Simulation summary

Compound, Functional, Remark, Cahill-Pohl minimum thermal conductivity at 300 K [W/(m·K)], High-temperature k_min from the Cahill model [W/(m·K)], Longitudinal sound speed c_L [km/s], S-wave velocity [km/s]
"amorphous HfO2–MgO–Al2O3 (76.7 mol% HfO2, 19.7 mol% MgO, 3.6 mol% Al2O3)", r²SCAN+rVV10, a learned potential made the glass, 0.98, 1.1, 5.05, 2.66
amorphous Hf0.6Y0.3Al0.1O0.72N0.72, r²SCAN+rVV10, a learned potential made the glass, 0.91, 1.0, 5.03, 2.65
amorphous ZnO-SnO2-In2O3 (molar ratio 44.4:38.6:17), r²SCAN+rVV10, a learned potential made the glass, 0.92, 1.0, 4.96, 2.51
amorphous Ge25Se46S29 (at.%), r²SCAN+rVV10, a learned potential made the glass; its conductivities tend to be high, 0.26, 0.27, 2.16, 1.23
amorphous Ge25Sb17As14Se44, r²SCAN+rVV10, a learned potential made the glass; its conductivities tend to be high, 0.32, 0.33, 2.60, 1.44
amorphous Al46La24B16Si14 oxide, r²SCAN+rVV10, a learned potential made the glass, 1.0, 1.2, 5.65, 3.05
"amorphous ZrO2–Al2O3–La2O3–TiO2 (48.6 mol% ZrO2, 17.6 mol% Al2O3, 17.6 mol% La2O3, 16.2 mol% TiO2)", r²SCAN+rVV10, a learned potential made the glass, 0.98, 1.1, 5.48, 2.84
"amorphous HfO2–Al2O3–SiO2 (56.8 mol% HfO2, 23.5 mol% Al2O3, 19.8 mol% SiO2)", r²SCAN+rVV10, a learned potential made the glass, 1.0, 1.2, 5.30, 2.83
"amorphous Al2O3–B2O3–SiO2 (49.5 mol% Al2O3, 37.4 mol% B2O3, 13.1 mol% SiO2)", r²SCAN+rVV10, a learned potential made the glass, 1.3, 1.6, 6.77, 3.80
amorphous Hf0.71Al0.19Zr0.1O1.25N0.44, r²SCAN+rVV10, a learned potential made the glass, 0.96, 1.1, 5.18, 2.60
amorphous Ga41Sn38Zn21 oxide, r²SCAN+rVV10, a learned potential made the glass, 1.0, 1.1, 5.35, 2.77
amorphous Hf70Y30 oxide, r²SCAN+rVV10, a learned potential made the glass, 0.91, 1.0, 4.98, 2.53